{"formula": "K2SiF6(110) (Fm-3m) on top of YF3(010) (Pnma)", "xc": "r2SCAN+rVV10", "W_sep [J/m²]": 0.350, "shortest nearest-neighbor distance across the interface [angstrom]": 2.32, "interface dipole potential step ΔV [eV]": -0.553}
{"formula": "P63/mmc BN(0001) on P-3m1 Pd3P2S8(0001)", "xc": "r2SCAN+rVV10", "W_sep [J/m²]": 0.134, "shortest nearest-neighbor distance across the interface [angstrom]": 3.15, "interface dipole potential step ΔV [eV]": -0.0593}
{"formula": "P21/m Pt6Si5(001) on P63/mmc GaS(0001)", "xc": "r2SCAN+rVV10", "remark": "this method failed a lab check: work of separation", "W_sep [J/m²]": 0.854}
{"formula": "Fm-3m Au(110) on Fm-3m CaS(100), fit 2", "xc": "r2SCAN+rVV10", "remark": "this method failed a lab check: work of separation", "W_sep [J/m²]": 0.947}